| Formula | Symmetry | Method | Calculated Eg [eV] |
|---|---|---|---|
| Hg2As3Br | C2/c | HSE06 | 1.46 |
| In4Ge | C2/m | r2SCAN | 0.00 |